DFT results

ZrFe6Ge6 (space group P6/mmm), +2.4% biaxial strain in the (11-20) plane
functional: r2SCAN
strain normal to the (11-20) plane: -1.055 %